Calculated properties

Task: estimate the r2SCAN result for Sc4InS2 in Cmcm.
Answer: per-atom electron population of the occupied S(3p) states 4.7 and centre of gravity of the occupied S 3p states with respect to the Fermi energy -5.44 eV

Q: What does r2SCAN give for YTaO2(TeO3)2 in Cmce?
A: The per-atom electron population of the occupied Y(4d) states is 1.1, the mean energy of the filled yttrium 4d states measured from the valence band edge is -3.68 eV, the per-atom electron population of the occupied Ta(5d) states is 2.3, the mean energy of the filled tantalum 5d states measured from the valence band edge is -3.99 eV, the per-atom electron population of the occupied Te(5s) states is 1.4 and the mean energy of the filled tellurium 5s states measured from the valence band edge is -8.51 eV.

Q: What does r2SCAN+U+rVV10 give for Br4 Cl2 Co1 Cs2 in Immm?
A: The ΔEf is -1.2 eV per atom.

Q: What does r2SCAN give for As2 Mo1 O9 Rb2 in P-1?
A: The pressure coefficient of the band gap dE_g/dP is 0.7 meV/GPa, the calculated band gap volume deformation potential is -0.02 eV, the calculated direct band gap deformation potential ∂Eg,dir/∂ln V is -0.01 eV and the B is 24.8 GPa.

Task: estimate the r2SCAN+rVV10 result for Cl4 K2 Pt1 in P4/mmm.
Answer: me* (DOS) 1.3 mₑ, effective density of states in the conduction band at 300 K 3.5e+19 cm^-3, splitting between the lowest and second-lowest conduction bands 3.68 eV, hole effective mass mh* 2.6 mₑ, mdh* 9.7 mₑ and NV (300 K) 7.6e+20 cm^-3

Task: estimate the r2SCAN result for Hf1 Si1 V1 in P4/nmm.
Answer: Hf 5d PDOS at EF (states/eV/Hf atom) 0.37, V 3d PDOS at EF (states/eV/V atom) 0.69 and Si 3p PDOS at EF (states/eV/Si atom) 0.054

Task: estimate the r2SCAN result for Fe1 Ni8 in I4/mmm.
Answer: volume magnetization μ0M 1.05 T and spin polarization P at the Fermi energy -58 %

Task: estimate the r2SCAN result for Al3 Ru1 Zr1 in Pm-3m.
Answer: volume-normalised absorption cross-section of a small spherical particle in water over 400–700 nm 14 μm²/μm³ and volume-normalised absorption cross-section of a small spherical particle in water over 700–1350 nm 5.3 μm²/μm³

Q: What does r2SCAN shifted to the HSE06 gap give for Ca1 Mo1 O8 Pa2 in Cmmm?
A: The n(0) is 2.16, the ε∞ is 4.68, the real refractive index (589 nm) is 2.27, the birefringence Δn at long wavelengths is 0.235, the double refraction for 589 nm light is 0.299 and the direct absorption onset at α = 1 μm⁻¹ is 2.86 eV.

Task: estimate the r2SCAN result for Ga1 Pr2 in Pnma.
Answer: density of electronic states at εF 0.88 per eV per atom

Task: estimate the r2SCAN result for Ga3 Ir1 Y2 in Cm.
Answer: elastic constant C44 55.7 GPa, elastic constant C55 41.4 GPa, elastic constant C66 59.3 GPa, elastic constant C15 -1.6 GPa, elastic constant C25 13.2 GPa and elastic constant C35 5.3 GPa

Q: What does r2SCAN give for Ca3Mg2Ga4 in C2/m?
A: The EFG Vzz (Mg) is -1.02 ×10²¹ V/m², the asymmetry parameter of the electric field gradient at Mg is 0.38, the magnitude of the Mg quadrupole coupling constant is 4.90 MHz and the highest zero-field quadrupole resonance frequency of the Mg nuclei is 1.43 MHz.

Task: estimate the r2SCAN result for Ga5 In2 Mg4 in P2/m.
Answer: mean atomic volume 20 Å^3/atom

Q: What does r2SCAN give for Ag5 Au1 in Amm2?
A: The per-atom electron population of the occupied Ag(4d) states is 9.9, the centre of gravity of the occupied Ag 4d states with respect to the Fermi energy is -4.73 eV, the per-atom electron population of the occupied Au(5d) states is 9.8 and the centre of gravity of the occupied Au 5d states with respect to the Fermi energy is -4.33 eV.

Task: estimate the r2SCAN result for Al4 La4 O15 Sr1 Ti1 in Pmma.
Answer: magnitude of the Ti quadrupole coupling constant 8.98 MHz and highest zero-field quadrupole resonance frequency of the Ti nuclei 1.82 MHz

Q: What does r2SCAN+rVV10 shifted to the HSE06 gap give for Al1 Se3 Y1 in Pm?
A: The n(0) is 2.42, the ε∞ is 5.84, the real refractive index (589 nm) is 2.61, the birefringence Δn at long wavelengths is 0.113, the double refraction for 589 nm light is 0.207 and the direct absorption onset at α = 1 μm⁻¹ is 2.46 eV.

Task: estimate the r2SCAN+rVV10 result for Ba3 Bi4 Pd4 in Immm.
Answer: shortest Pd–Bi bond length 2.70 Å, shortest Ba–Bi bond length 3.57 Å and shortest Ba–Pd bond length 3.57 Å

Q: What does r2SCAN+rVV10 shifted to the HSE06 gap give for C6H2ClLi2N9 in P1?
A: The n(0) is 1.95, the ε∞ is 3.81, the real refractive index (589 nm) is 2.04, the birefringence Δn at long wavelengths is 0.597, the double refraction for 589 nm light is 0.703 and the Abbe coefficient is 14.

Task: estimate the r2SCAN result for In1 Rh4 Y3 in R-3m.
Answer: per-atom electron population of the occupied In(5p) states 2.1 and centre of gravity of the occupied In 5p states with respect to the Fermi energy -3.29 eV

Task: estimate the r2SCAN result for HfIr2Au in P4/mmm.
Answer: mean atomic volume 16 Å^3/atom

Q: What does r2SCAN+rVV10 give for LiSrPuSe3 in P21/m?
A: The me* (DOS) is 12 mₑ, the effective density of states in the conduction band at 300 K is 9.8e+20 cm^-3, the energy difference from the first conduction band to the next with the same spin is 0.00 eV, the spin splitting between the conduction band edges is 0.63 eV, the hole effective mass mh* is 0.60 mₑ and the mdh* is 0.91 mₑ.

Task: estimate the r2SCAN result for YMgAu4 in C2/m.
Answer: shear elastic modulus 32.7 GPa, elastic modulus 88.7 GPa, ν 0.36, theoretical density 12.9 g/cm³, B 100 GPa and A^U 1.1

Task: estimate the r2SCAN result for ordered Sc2Mg0.5Zn0.5Ga in R-3m.
Answer: per-atom electron population of the occupied Ga(4p) states 3.0 and centre of gravity of the occupied Ga 4p states with respect to the Fermi energy -2.28 eV

Task: estimate the r2SCAN result for Fe2CoAlC in P4/mmm.
Answer: reflectivity at 450 nm 39 %, reflectivity at 550 nm 39 %, reflectivity at 633 nm 44 % and reflectivity at 650 nm 44 %

Q: What does r2SCAN give for Mn1 Si1 V6 in Pm-3?
A: The mean atomic volume is 13 Å^3/atom.

Q: What does r2SCAN+rVV10 give for In1 S2 Y1 in R3m?
A: The calculated band-gap energy is 1.1 eV.

Task: estimate the r2SCAN result for As2 Ru1 Sc6 in P-62m.
Answer: reflectivity at 450 nm 40 %, reflectivity at 550 nm 35 %, reflectivity at 633 nm 44 % and reflectivity at 650 nm 46 %

Task: estimate the r2SCAN result for Ag2 Al1 Mg3 in P4/mmm.
Answer: average QTAIM charge of Mg 1.55 e, average QTAIM charge of Ag -1.62 e and average QTAIM charge of Al -1.40 e

Q: What does r2SCAN give for Ba6 Cd2 In1 in Fmmm?
A: The Ba 5d PDOS at EF (states/eV/Ba atom) is 0.84, the Cd 4d PDOS at EF (states/eV/Cd atom) is 0.009, the In 5s PDOS at EF (states/eV/In atom) is 0.042 and the In 5p PDOS at EF (states/eV/In atom) is 0.60.

Task: estimate the r2SCAN+rVV10 result for Br5 C2 Pu4 in C2/m.
Answer: EFG Vzz (C) -1.77 ×10²¹ V/m² and asymmetry parameter of the electric field gradient at C 0.25

Q: What does r2SCAN shifted to the HSE06 gap give for K1 O6 P2 Y1 in C2/c?
A: The n(0) is 1.60, the ε∞ is 2.57, the real refractive index (589 nm) is 1.62, the birefringence Δn at long wavelengths is 0.015, the double refraction for 589 nm light is 0.014 and the Abbe coefficient is 52.

Q: What does HSE06 give for tetragonal antiperovskite Li2(OH)Cl?
A: The calculated band-gap energy is 7.0 eV.